{"compound": "bare Ta(110) slab", "system": "adsorbed product of the step NH2* → NH* + H* (earlier: NH2 is adsorbed alone), coverage = 0.81/nm2", "method": "r2SCAN on r2SCAN+rVV10 geometries", "remark": "the product may have lower forms", "surface work function in the presence of the adsorbate [eV]": 4.62}
{"compound": "4H-carborundum", "system": "S–Si complex (S(C)–Si(C)), 4H polytype, charge 0, C1 symmetry, local vibrational mode: the 2nd highest of 3, in a phonon gap", "method": "RPBE at r2SCAN's lattice", "remark": "its lab check passed, but had no case like this", "harmonic wavenumber [1/cm]": 665}
{"compound": "α-cristobalite SiO2(101) with 4.9 single silanols per nm²", "system": "reaction O-AlMe(OiPr)* + OH → O-Al(OH)(OiPr)* + Me (ligand's substitution by a radical; following O-H* + AlMe2(OiPr) → O-AlMe(OiPr)* + CH4; the grafted Al is bonded to one O and one OH of the surface), 1.63 nm² cell", "method": "transition-state theory on ωB97M-V//r2SCAN+rVV10 with a CCSD(T) cluster correction", "remark": "not checked against measurements; a barrierless path may exist; an electron probably moves on adsorption; the saddle may be that of another motion; the surface has already gained unpaired spins", "log k (base 10, s⁻¹) referenced to the adsorbed state, T = 100 °C": 7.8, "log k (base 10, s⁻¹) referenced to the adsorbed state, T = 200 °C": 8.9, "log k (base 10, s⁻¹) referenced to the adsorbed state, T = 300 °C": 9.5, "log k (base 10, s⁻¹) referenced to the adsorbed state, T = 400 °C": 10.0}
{"compound": "ordered Hf0.5Zr0.5O2", "space_group": "Pc, monoclinic", "system": "La–vacancy complex (La(Zr)–V(O)), O position, neighbour shell 1 Hf + 2 Zr averaging 2.11 Å, spin moment 1 μB at q = 0, 0 μB at q = -1", "method": "HSE06", "acceptor ionization energy (0/-) [eV]": 4.56, "(0/-) CTL below the CBM [eV]": 1.06}